Computed values

C4H3BrN2 [#14] by HSE06+D3(BJ) (remark: without LO-TO splitting) -> top zone-centre optical mode 3198 cm^-1
Ir-Sn compound Ir7Sn [#225] by GFN1-xTB (tight binding) -> V/N 15 Å3/atom
Ni-Ag-Cu-Sn compound NiAg2Cu3Sn6 [#156] by MVS -> DOS near EF (about ±0.4 eV) 0.341 states/eV per atom
SnPtS4 [P2/m] by r²SCAN+rVV10 -> V/N 21 Å3/atom
Ta-Sn-Rh compound Ta12SnRh3 [#202] by DFT-PBEsol -> V/N 17 Å3/atom
CdSc2S4 [R-3m] by vdW-DF-C09 (remark: doubtful) -> harmonic mean of the directional hole effective masses 0.942 m_0
Rh-Cu-Ni-Ru compound Rh4Cu6NiRu [#2] by HSE12s -> DOS near EF (about ±0.4 eV) 0.587 states/eV per atom
CaSrTi2O6 (calcium strontium titanium oxide) [#123] by DFT-r2SCAN -> V/N 12 Å3/atom